Crystal & Space group & Case & Method & Remark & Result \\
\hline
PtNiGeSi & P21/m & - & SevenNet-l3i5 (machine-learned potential) & without LO-TO splitting & highest Γ-point phonon frequency 332 1/cm \\
VB & - & (001) film, about 9 Å thick, with Ta for the outermost V & GGA-PBEsol & - & DOS near E_F (about ±0.2 eV) 0.363 states/eV per atom \\
niobium disulfide (NbS2) & P6_3/mmc & nanosheet, 2 layers & GGA-PBEsol & - & DOS near E_F (about ±0.2 eV) 0.821 states/eV per atom \\
C3HfTa2 & Immm & boron incorporated on the carbon sublattice (B_C) (site 2 of 2), 6.67% B & r²SCAN & - & a-axis length 3.199 Å; lattice constant b 4.526 Å; lattice constant c 9.596 Å; ⟨d⟩ from the doped site to its 6 NNs 2.277 Å; relative change in volume per atom 0.596 % \\
Hf5Mo2N8W & Pm & - & PET-OMat-S (machine-learned potential) & - & bulk modulus B 289 GPa \\
C2GeO4Si3 & C2 & nanosheet, 2 layers & r2SCAN+D3(BJ) & doubtful & conduction band minimum below the vacuum level 4.11 eV \\
AsGaInN & P3m1 & - & PET-OMat-S (machine-learned potential) & - & formation energy from the elements 0.18 eV/atom \\
antimony telluride (Sb2Te3) & R-3m & nanosheet, 2 layers & HSE & - & ionization potential (IP) 4.83 eV \\
FeNi & - & (001)-oriented film, about 9 Å thick ({110} on the underlying cubic axes) & GGA-PBE & - & DOS near E_F (about ±0.2 eV) 0.999 states/eV per atom; spin polarization ratio near the Fermi energy -68.50 %; maximum local spin moment 2.947 Bohr magnetons \\
CuInF4 & Cmmm & - & GGA-PBE & - & magnetic moment 0.03 μB per atom \\
GeSiW(100) slab & P4/nmm & 6.5 Å film & GGA-PBEsol & - & workfunction 4.89 eV \\
TiCu & P4/nmm & under -1.5% of biaxial strain in the (001) plane & LDA & - & DOS near E_F (about ±0.4 eV) 0.573 states/eV per atom \\